Computed values

Formula  Space group  Case  Method  Result
CsSrCO3F  P-6m2, No. 187  biaxial ε_∥ = -0.75%, (11-20) plane  DFT (PBEsol)  lowest ω_opt(Γ) (< 0 if imaginary) 89.01 cm-1; direction-averaged optical dielectric constant 2.620; long-wavelength index of refraction (isotropic average) 1.619
ordered GaTe0.5S0.5  P63mc, No. 186  at 3 gigapascals  PET-OMat-S+D3(BJ) (machine-learned potential)  lowest ω_opt(Γ) (< 0 if imaginary) 26.40 cm-1